Relaxed structures from a DFT study of these cases:
- an O vacancy with added F near the interface of amorphous ZrO2 on amorphous Al2O3
- an O vacancy near the interface of amorphous ZrO2 on amorphous Al2O3

They can include metastable forms and reference structures, such as a clean host or a free molecule. Learned potentials proposed many of the starting structures, and made any amorphous part.

A periodic cell (Al52FO157Zr40, charge +3), relaxed in r2SCAN:
250
Lattice="11 0 0 0 11 0 0 0 23.5601" pbc="T T T"
O 0.7 4.49 0.138
Al 3.271 7.124 0.112
Zr 0.019 6.54 0.169
Zr 4.607 2.215 0.416
Zr 1.104 9.447 0.377
O 9.598 3.078 0.523
O 7.064 7.228 0.503
O 2.31 0.124 0.592
O 3.731 5.394 0.557
Zr 8.12 1.771 0.827
O 10.085 8.272 1.048
Zr 8.026 8.886 1.067
Zr 4.464 9.965 1.077
O 1.66 7.544 1.286
O 4.368 7.761 1.444
O 8.594 10.912 1.431
O 7.437 4.957 1.579
O 0.845 1.917 1.667
O 6.309 9.81 1.774
Zr 5.358 5.76 1.867
O 4.341 1.035 1.995
O 4.997 3.631 1.995
O 10.207 5.844 2.112
Zr 0.007 3.776 2.151
O 0.744 9.813 2.392
O 6.974 1.588 2.607
Zr 2.066 0.565 2.772
O 3.331 9.841 2.779
O 1.64 4.312 3.029
Zr 10.649 8.056 3.049
O 8.499 8.92 3.119
Zr 2.997 7.898 3.298
Zr 8.316 5.333 3.365
O 3.962 6.112 3.384
O 6.669 6.688 3.363
Zr 7.455 10.757 3.467
Zr 5.193 2.337 3.573
O 9.507 3.59 3.576
O 1.257 7.078 3.909
O 3.317 1.539 4.139
O 9.09 0.745 4.212
O 6.96 3.915 4.206
O 9.394 6.95 4.396
O 0.98 0.745 4.481
O 6.037 9.54 4.453
Zr 2.674 4.945 4.576
O 4.413 3.852 4.684
Zr 7.459 7.918 4.871
Zr 8.374 2.51 5.025
O 10.887 8.963 4.969
O 6.492 1.432 5.172
O 3.435 8.268 5.291
Zr 10.42 10.835 5.527
O 1.786 3.368 5.613
O 8.451 9.687 5.629
O 7.508 5.98 5.716
Zr 2.343 1.406 5.989
Zr 5.849 4.706 5.953
O 1.564 5.886 6.101
Zr 10.872 7.14 6.061
Zr 4.805 9.451 6.154
O 4.168 0.427 6.304
O 10.06 2.016 6.296
O 10.137 5.164 6.274
O 4.155 5.843 6.384
O 7.661 3.453 6.717
O 6.51 8.315 6.671
O 1.324 10.856 6.787
Zr 0.675 4.105 7.139
O 4.847 3.26 7.189
Zr 5.811 1.458 7.403
O 1.109 8.096 7.416
Zr 2.92 6.948 7.481
Zr 8.464 5.262 7.558
Zr 7.834 9.703 7.581
O 9.945 10.46 7.577
O 7.821 0.82 7.66
O 9.375 7.334 7.653
O 1.528 2.339 7.917
O 5.841 10.388 7.904
O 6.403 5.319 7.969
O 3.771 8.751 7.989
Zr 9.584 1.629 8.271
O 9.979 3.763 8.441
O 1.464 5.529 8.476
Zr 0.756 9.862 8.454
O 3.991 1.058 8.836
Zr 5.069 4.25 9.01
O 6.184 2.466 9.223
O 4.027 6.113 9.389
O 0.022 0.744 9.544
O 8.428 9.315 9.509
Zr 4.326 10.104 9.517
O 8.583 5.623 9.588
O 3.181 3.669 9.739
Zr 2.213 1.79 9.777
O 2.213 10.453 9.812
Zr 9.486 7.467 9.925
O 8.945 2.176 10.146
O 5.797 8.504 10.118
O 0.139 8.678 10.061
Zr 2.049 5.343 10.314
O 0.81 3.716 10.632
Zr 9.581 4.078 10.629
O 2.332 7.342 10.632
O 5.867 10.989 10.642
Zr 4.527 7.348 11.035
Zr 5.644 1.926 11.112
O 5.527 4.093 11.078
O 10.663 6.07 11.109
Zr 7.317 9.663 11.201
O 3.718 1.598 11.421
O 3.735 9.201 11.43
Zr 10.19 0.884 11.486
O 8.447 7.867 11.602
Zr 1.6 9.008 11.625
O 1.294 1.462 11.769
O 8.214 0.369 11.956
O 8.211 4.477 12.139
O 6.132 6.594 12.213
O 10.184 2.774 12.291
Al 6.494 4.854 12.28
O 10.938 10.117 12.31
Al 0.898 3.209 12.373
F 3.258 5.819 12.373
Al 2.751 1.245 12.903
O 6.465 2.143 12.95
Al 10.793 6.299 12.888
Al 7.547 7.372 13.122
O 1.155 7.469 13.116
O 0.722 4.811 13.24
O 6.954 9.124 13.164
O 2.118 10.478 13.392
Al 8.106 1.371 13.533
O 2.244 2.918 13.546
O 9.11 6.327 13.684
O 4.234 0.67 13.845
O 9.816 0.772 13.861
Al 2.682 6.656 13.911
O 6.599 4.663 14.046
Al 8.39 4.584 14.129
O 3.575 8.208 14.111
Al 0.312 10.691 14.065
Al 5.615 1.561 14.419
Al 3.584 10.033 14.426
O 8.645 2.857 14.464
O 7.024 0.495 14.73
O 4.353 5.898 14.676
Al 6.859 9.725 14.836
Al 1.536 4.078 14.857
O 6.775 7.325 14.903
O 0.858 1.211 15.074
Al 10.218 2.137 15.099
Al 4.928 7.564 15.182
Al 5.383 4.645 15.308
O 1.937 5.825 15.312
O 5.185 9.512 15.437
O 10.815 9.656 15.406
O 10.838 3.839 15.511
O 5.2 2.858 15.555
O 8.227 9.182 15.816
O 8.421 5.219 15.965
O 3.029 10.754 15.965
Al 8.202 7.318 16.08
Al 2.186 1.321 16.223
O 2.388 3.179 16.186
O 9.984 7.083 16.382
O 9.625 1.226 16.501
Al 9.317 10.423 16.536
Al 10.226 5.2 16.605
Al 0.052 8.465 16.689
O 4.33 7.394 16.851
Al 2.237 6.253 17.036
O 5.83 4.897 17.067
Al 4.361 10.278 17.155
Al 5.476 2.439 17.317
O 5.22 0.769 17.372
O 1.62 7.923 17.355
O 7.224 2.846 17.528
Al 7.613 4.645 17.479
O 0.683 5.515 17.576
Al 8.484 1.648 17.744
O 7.368 7.156 17.678
O 10.326 9.691 17.82
O 7.995 10.97 17.794
O 2.458 1.528 17.943
Al 2.52 3.383 17.975
Al 5.626 7.633 18.005
O 9.544 4.364 18.112
O 3.169 5.182 18.095
O 5.569 9.364 18.201
O 2.999 10.061 18.408
O 4.372 3.162 18.59
Al 4.879 4.986 18.642
Al 2.13 8.648 18.895
Al 6.937 10.196 18.926
O 1.129 3.551 19.13
O 7.619 5.098 19.233
O 9.109 2.036 19.319
Al 0.103 5.085 19.264
O 5.317 6.584 19.362
Al 10.666 10.368 19.422
Al 2.651 0.501 19.454
Al 8.028 6.948 19.453
O 0.827 0.634 19.723
O 9.767 6.778 19.656
O 7.715 8.812 19.712
Al 8.795 3.796 19.783
O 0.669 8.982 19.843
O 1.133 6.235 20.19
O 3.05 7.91 20.171
O 6.686 0.409 20.263
Al 0.929 2.308 20.393
O 5.344 4.423 20.438
O 2.702 2.01 20.461
Al 3.962 3.204 20.578
Al 0.012 7.544 20.616
O 9.431 10.777 20.582
Al 8.241 1.26 20.726
O 10.24 4.205 20.738
O 3.704 10.638 20.762
Al 2.696 6.303 21.027
O 7.812 3.024 21.06
Al 5.704 6.067 21.192
O 7.27 6.92 21.172
O 2.984 4.518 21.35
Al 5.267 0.264 21.436
Al 7.243 8.659 21.415
Al 3.951 8.847 21.407
O 5.04 2.2 21.587
O 5.652 9.351 21.635
Al 6.356 3.437 21.86
O 4.315 6.944 21.949
O 0.407 2.386 22.103
O 0.052 8.06 22.312
Al 9.501 10.611 22.338
O 8.426 0.988 22.5
Al 10.315 3.834 22.562
O 6.348 5.048 22.604
O 8.379 9.271 22.607
O 1.939 6.337 22.675
O 9.393 5.487 22.936
Al 2.47 4.53 23.124
O 3.103 8.911 23.054
O 0.042 10.947 23.078
O 5.064 0.305 23.215
O 2.732 2.752 23.429
Al 1.24 1.505 23.493
O 6.553 2.669 23.51
Al 7.725 5.689 23.509

A periodic cell (Al52FO157Zr40, net moment 1 μB), relaxed in r2SCAN:
250
Lattice="11 0 0 0 11 0 0 0 23.5601" pbc="T T T"
O 0.696 4.498 0.131
Al 3.273 7.125 0.091
Zr 0.017 6.55 0.162
Zr 4.615 2.228 0.411
Zr 1.108 9.456 0.37
O 9.598 3.086 0.513
O 3.723 5.396 0.548
O 7.068 7.239 0.502
O 2.308 0.137 0.567
Zr 8.123 1.771 0.815
O 10.084 8.274 1.046
Zr 8.026 8.902 1.07
Zr 4.479 9.965 1.052
O 1.655 7.55 1.272
O 4.375 7.758 1.419
O 8.604 10.916 1.402
O 7.442 4.97 1.58
O 0.841 1.924 1.656
O 6.308 9.806 1.772
Zr 5.364 5.763 1.854
O 4.338 1.039 1.98
O 5.003 3.634 1.986
Zr 0.009 3.79 2.148
O 10.219 5.848 2.107
O 0.742 9.823 2.374
O 6.965 1.583 2.575
O 3.324 9.841 2.73
Zr 2.076 0.576 2.757
O 1.637 4.305 3.04
Zr 10.66 8.056 3.045
O 8.5 8.933 3.118
Zr 3.006 7.9 3.279
Zr 8.31 5.338 3.385
O 3.962 6.107 3.359
O 6.66 6.696 3.354
Zr 7.441 10.767 3.475
Zr 5.196 2.333 3.567
O 9.512 3.593 3.569
O 1.267 7.079 3.89
O 3.313 1.543 4.112
O 9.104 0.734 4.181
O 6.966 3.9 4.185
O 9.409 6.958 4.38
O 0.987 0.736 4.465
O 6.043 9.547 4.454
Zr 2.7 4.942 4.585
O 4.43 3.845 4.673
Zr 7.465 7.933 4.864
Zr 8.383 2.494 5.014
O 10.909 8.961 4.96
O 6.523 1.407 5.126
O 3.451 8.32 5.227
Zr 10.424 10.827 5.522
O 1.828 3.368 5.63
O 8.461 9.694 5.628
O 7.55 5.964 5.657
Zr 5.869 4.717 5.925
Zr 2.358 1.391 5.973
O 1.597 5.895 6.09
Zr 10.906 7.143 6.056
Zr 4.803 9.465 6.158
O 4.179 0.433 6.313
O 10.057 1.972 6.28
O 10.186 5.16 6.264
O 4.179 5.862 6.316
O 7.708 3.458 6.693
O 6.523 8.306 6.661
O 1.324 10.845 6.773
O 4.895 3.273 7.174
Zr 0.726 4.112 7.174
O 1.121 8.086 7.422
Zr 5.796 1.444 7.455
Zr 8.506 5.257 7.528
Zr 2.941 6.913 7.512
O 9.388 7.328 7.631
Zr 7.844 9.693 7.58
O 9.953 10.446 7.577
O 7.82 0.815 7.664
O 1.561 2.313 7.916
O 6.446 5.352 7.91
O 5.858 10.367 7.915
O 3.759 8.762 7.962
Zr 9.595 1.615 8.267
O 10.01 3.749 8.425
O 1.492 5.51 8.463
Zr 0.778 9.854 8.457
O 4.063 1.054 8.929
Zr 5.128 4.293 8.982
O 6.235 2.506 9.211
O 4.055 6.145 9.241
O 0.027 0.722 9.535
O 8.428 9.298 9.505
Zr 4.347 10.067 9.538
O 8.602 5.605 9.561
O 3.269 3.64 9.677
Zr 2.252 1.783 9.787
O 2.227 10.454 9.805
Zr 9.494 7.454 9.935
O 8.967 2.175 10.129
O 5.787 8.515 10.141
O 0.143 8.668 10.055
Zr 2.197 5.33 10.326
O 0.87 3.709 10.631
Zr 9.62 4.077 10.62
O 2.339 7.34 10.629
O 5.873 0.007 10.675
Zr 5.593 1.944 11.06
O 5.534 4.141 11.057
O 10.618 6.072 11.133
Zr 4.482 7.288 11.085
Zr 7.291 9.633 11.19
O 3.732 9.209 11.438
Zr 10.201 0.866 11.476
O 3.688 1.664 11.469
O 8.442 7.852 11.603
Zr 1.62 8.988 11.64
O 1.291 1.445 11.777
O 8.236 0.344 11.944
O 8.23 4.473 12.13
O 6.14 6.581 12.236
O 10.191 2.762 12.266
Al 6.518 4.848 12.276
O 10.95 10.105 12.317
Al 0.902 3.216 12.366
F 3.171 5.782 12.466
Al 2.734 1.25 12.93
O 6.456 2.14 12.897
Al 10.781 6.289 12.9
Al 7.545 7.365 13.132
O 1.136 7.464 13.139
O 6.963 9.118 13.171
O 0.667 4.791 13.268
O 2.116 10.481 13.415
Al 8.107 1.367 13.497
O 2.223 2.921 13.562
O 9.094 6.328 13.698
O 4.237 0.672 13.836
O 9.817 0.77 13.856
O 6.601 4.649 14.042
Al 2.666 6.667 13.954
Al 8.391 4.578 14.138
Al 0.309 10.688 14.071
O 3.549 8.219 14.155
Al 5.617 1.575 14.383
O 8.636 2.846 14.447
Al 3.588 10.046 14.443
O 7.02 0.503 14.7
O 4.351 5.907 14.699
Al 6.855 9.735 14.832
Al 1.505 4.073 14.868
O 6.769 7.323 14.913
O 0.847 1.204 15.091
Al 10.206 2.132 15.096
Al 4.92 7.567 15.204
Al 5.387 4.653 15.311
O 1.912 5.816 15.33
O 5.188 9.519 15.435
O 10.803 9.649 15.408
O 5.208 2.855 15.546
O 10.817 3.822 15.529
O 8.213 9.191 15.825
O 8.406 5.214 15.97
O 3.039 10.78 15.967
Al 8.189 7.316 16.088
Al 2.174 1.325 16.243
O 2.379 3.185 16.194
O 9.964 7.082 16.389
O 9.607 1.223 16.497
Al 9.31 10.423 16.546
Al 10.211 5.18 16.626
Al 0.039 8.457 16.691
O 4.331 7.409 16.869
O 5.828 4.898 17.07
Al 2.197 6.23 17.058
Al 4.341 10.303 17.18
Al 5.471 2.429 17.315
O 5.25 0.761 17.402
O 1.607 7.915 17.35
O 7.217 2.848 17.533
Al 7.619 4.652 17.506
O 0.661 5.501 17.586
Al 8.48 1.655 17.75
O 7.351 7.164 17.681
O 10.327 9.692 17.822
O 8.004 10.971 17.814
O 2.442 1.53 17.954
Al 2.503 3.37 17.988
Al 5.615 7.643 18.02
O 9.528 4.348 18.107
O 3.159 5.181 18.113
O 5.547 9.37 18.216
O 2.972 10.062 18.401
O 4.373 3.164 18.59
Al 4.88 4.986 18.647
Al 2.125 8.653 18.883
Al 6.912 10.211 18.924
O 1.12 3.534 19.151
O 9.099 2.042 19.325
Al 0.098 5.042 19.253
O 7.574 5.106 19.252
O 5.301 6.59 19.373
Al 10.668 10.364 19.428
Al 2.658 0.49 19.458
Al 7.995 6.931 19.462
O 9.728 6.811 19.662
O 7.667 8.812 19.716
O 0.83 0.613 19.758
Al 8.767 3.82 19.773
O 0.661 8.97 19.838
O 1.104 6.219 20.189
O 3.029 7.904 20.168
O 6.675 0.408 20.278
Al 0.961 2.289 20.395
O 2.716 1.988 20.478
O 5.311 4.427 20.456
Al 3.944 3.202 20.582
Al 10.992 7.537 20.604
O 9.418 10.768 20.575
Al 8.232 1.266 20.719
O 10.203 4.226 20.743
O 3.718 10.618 20.769
Al 2.675 6.296 21.013
O 7.791 3.026 21.05
Al 5.691 6.07 21.186
O 7.256 6.924 21.193
O 2.954 4.513 21.35
Al 5.249 0.264 21.444
Al 7.229 8.662 21.423
Al 3.942 8.859 21.389
O 5.031 2.208 21.598
O 5.643 9.341 21.689
Al 6.342 3.449 21.852
O 4.3 6.941 21.944
O 0.408 2.4 22.096
O 0.042 8.062 22.302
Al 9.496 10.612 22.329
O 8.435 0.998 22.487
Al 10.308 3.843 22.55
O 6.336 5.055 22.612
O 8.377 9.274 22.603
O 1.931 6.344 22.667
O 9.387 5.497 22.939
O 3.094 8.913 23.045
Al 2.463 4.534 23.118
O 0.041 10.949 23.063
O 5.091 0.326 23.223
O 2.731 2.761 23.435
Al 1.241 1.516 23.483
O 6.561 2.681 23.501
Al 7.72 5.701 23.506

A periodic cell (Al52FO157Zr40, charge -1), relaxed in r2SCAN:
250
Lattice="11 0 0 0 11 0 0 0 23.5601" pbc="T T T"
O 0.706 4.503 0.136
Al 3.286 7.125 0.063
Zr 0.022 6.553 0.156
Zr 4.616 2.244 0.419
Zr 1.105 9.462 0.381
O 9.603 3.085 0.514
O 3.729 5.392 0.526
O 7.097 7.229 0.525
O 2.3 0.147 0.564
Zr 8.121 1.78 0.815
O 10.101 8.281 1.042
Zr 4.489 9.97 1.032
Zr 8.04 8.905 1.054
O 1.669 7.54 1.252
O 4.384 7.75 1.395
O 8.618 10.925 1.388
O 7.434 4.947 1.602
O 0.856 1.937 1.669
O 6.32 9.81 1.743
Zr 5.345 5.765 1.878
O 4.337 1.052 1.983
O 4.997 3.643 1.995
O 10.231 5.857 2.104
Zr 0.019 3.809 2.176
O 0.76 9.795 2.389
O 6.957 1.582 2.563
O 3.326 9.848 2.68
Zr 2.089 0.582 2.768
O 1.606 4.301 3.129
Zr 10.64 8.027 3.058
O 8.508 8.916 3.103
Zr 2.967 7.897 3.221
Zr 8.274 5.302 3.424
O 3.93 6.105 3.352
O 6.636 6.671 3.37
Zr 7.446 10.766 3.469
Zr 5.196 2.352 3.586
O 9.508 3.583 3.583
O 1.248 7.043 3.9
O 3.301 1.578 4.112
O 9.115 0.712 4.183
O 6.952 3.872 4.214
O 9.39 6.926 4.389
O 6.075 9.525 4.424
O 1.007 0.711 4.493
O 4.425 3.881 4.677
Zr 2.693 4.985 4.665
Zr 7.463 7.919 4.86
Zr 8.383 2.47 5.038
O 10.9 8.934 4.963
O 6.54 1.368 5.107
O 3.449 8.377 5.095
Zr 10.426 10.801 5.545
O 8.465 9.671 5.627
O 1.875 3.38 5.707
O 7.533 5.935 5.68
Zr 2.361 1.373 5.998
Zr 5.813 4.735 5.99
Zr 10.887 7.122 6.074
Zr 4.789 9.422 6.115
O 4.188 0.391 6.231
O 1.584 5.911 6.179
O 10.045 1.917 6.297
O 10.186 5.144 6.3
O 4.149 5.85 6.432
O 6.521 8.269 6.639
O 7.737 3.43 6.718
O 1.34 10.814 6.81
O 4.9 3.215 7.168
Zr 0.738 4.112 7.247
Zr 5.771 1.359 7.421
Zr 8.489 5.223 7.548
O 1.062 8.076 7.458
O 9.351 7.317 7.643
Zr 7.839 9.659 7.572
O 9.953 10.405 7.582
O 7.821 0.779 7.668
Zr 2.841 6.924 7.723
O 1.472 2.266 7.933
O 3.77 8.749 7.869
O 5.855 10.31 7.901
O 6.427 5.29 7.97
Zr 9.584 1.595 8.286
O 9.994 3.73 8.444
Zr 0.781 9.84 8.5
O 1.515 5.439 8.575
O 3.93 0.911 8.803
Zr 5.107 4.188 9.033
O 6.148 2.33 9.18
O 4.077 6.086 9.488
O 8.415 9.275 9.509
Zr 4.284 9.922 9.543
O 10.959 0.661 9.568
O 3.23 3.614 9.64
O 8.614 5.595 9.589
Zr 2.326 1.769 9.748
Zr 9.478 7.453 9.929
O 2.191 10.423 9.918
O 0.152 8.607 10.097
O 8.974 2.198 10.181
O 5.791 8.43 10.201
Zr 2.168 5.39 10.503
O 0.833 3.797 10.64
Zr 9.638 4.092 10.65
O 5.841 10.912 10.619
O 5.875 3.97 10.955
Zr 5.746 1.84 11.116
O 10.628 6.115 11.152
Zr 4.541 7.223 11.196
Zr 7.298 9.624 11.194
O 3.809 1.665 11.445
Zr 10.218 0.916 11.511
O 3.749 9.163 11.508
O 8.466 7.86 11.632
Zr 1.628 8.971 11.605
O 1.361 1.518 11.722
O 8.191 0.378 11.945
F 3.814 5.079 11.867
O 2.52 7 11.928
O 8.308 4.471 12.215
O 6.215 6.521 12.242
O 10.271 2.812 12.348
Al 6.564 4.781 12.299
O 10.984 10.178 12.278
Al 0.972 3.267 12.353
Al 2.787 1.276 12.881
Al 10.665 6.367 12.918
O 6.491 2.133 12.991
Al 7.545 7.359 13.146
O 0.858 4.973 13.177
O 6.932 9.104 13.163
O 0.721 7.711 13.36
O 2.121 10.525 13.402
Al 8.1 1.324 13.564
O 2.253 2.947 13.563
O 4.263 0.659 13.813
O 9.035 6.338 13.756
Al 2.28 6.884 13.799
O 9.815 0.757 13.857
O 6.62 4.598 14.069
Al 0.327 10.687 14.058
Al 8.4 4.546 14.178
O 3.404 8.229 14.232
Al 5.626 1.532 14.428
Al 3.565 10.059 14.44
O 8.634 2.814 14.501
O 4.381 5.838 14.634
O 7.008 0.433 14.745
Al 1.579 4.17 14.831
O 6.725 7.367 14.927
Al 6.817 9.644 14.856
O 0.856 1.234 15.069
Al 10.24 2.153 15.07
Al 4.798 7.484 15.171
Al 5.38 4.607 15.306
O 1.936 5.921 15.289
O 10.839 3.904 15.411
O 5.131 9.488 15.44
O 10.802 9.701 15.432
O 5.206 2.798 15.6
O 8.223 9.178 15.83
O 8.42 5.214 15.984
O 3.069 10.863 15.956
Al 8.188 7.308 16.074
Al 2.177 1.388 16.214
O 2.378 3.247 16.179
O 9.966 7.09 16.395
O 9.655 1.249 16.499
Al 9.32 10.439 16.53
Al 10.254 5.212 16.607
Al 0.035 8.472 16.687
O 4.237 7.324 16.864
Al 2.302 6.298 17.021
O 5.832 4.889 17.07
Al 4.327 10.319 17.172
Al 5.497 2.403 17.364
O 1.599 7.946 17.356
O 5.303 0.724 17.528
O 7.24 2.857 17.549
Al 7.622 4.67 17.506
O 0.731 5.512 17.543
Al 8.519 1.675 17.741
O 7.328 7.149 17.658
O 8.009 0.001 17.785
O 10.314 9.697 17.829
O 2.461 1.573 17.928
Al 2.505 3.414 17.974
Al 5.579 7.605 17.973
O 9.584 4.377 18.106
O 3.177 5.183 18.121
O 5.516 9.327 18.159
O 2.954 10.087 18.381
O 4.389 3.161 18.605
Al 4.893 4.975 18.651
Al 6.848 10.26 18.849
Al 2.111 8.679 18.884
O 1.132 3.546 19.144
Al 0.129 5.053 19.211
O 7.6 5.121 19.246
O 9.124 2.059 19.323
Al 2.656 0.519 19.434
O 5.298 6.587 19.355
Al 7.984 6.973 19.435
Al 10.662 10.382 19.423
O 9.715 6.868 19.646
O 0.827 0.639 19.727
O 7.632 8.865 19.661
Al 8.794 3.841 19.772
O 0.664 9 19.854
O 1.103 6.244 20.163
O 3.034 7.921 20.151
O 6.668 0.424 20.258
Al 0.958 2.306 20.391
O 2.714 1.999 20.474
O 5.322 4.439 20.46
Al 3.949 3.209 20.575
Al 10.986 7.556 20.596
O 9.423 10.789 20.577
Al 8.231 1.275 20.705
O 10.229 4.244 20.743
O 3.72 10.634 20.744
O 7.798 3.038 21.035
Al 2.676 6.307 20.989
Al 5.707 6.089 21.177
O 7.247 6.975 21.154
O 2.952 4.522 21.328
Al 5.246 0.287 21.433
Al 7.227 8.713 21.372
Al 3.94 8.879 21.376
O 5.039 2.222 21.586
O 5.638 9.367 21.687
Al 6.351 3.464 21.844
O 4.304 6.95 21.926
O 0.41 2.403 22.097
O 0.04 8.061 22.298
Al 9.489 10.631 22.332
O 8.419 1.012 22.479
Al 10.315 3.848 22.556
O 6.372 5.076 22.592
O 1.934 6.347 22.644
O 8.373 9.286 22.582
O 9.389 5.492 22.946
O 3.095 8.921 23.031
Al 2.465 4.54 23.1
O 0.033 10.953 23.071
O 5.081 0.349 23.212
O 2.734 2.768 23.423
Al 1.241 1.526 23.492
O 6.559 2.702 23.496
Al 7.732 5.684 23.543
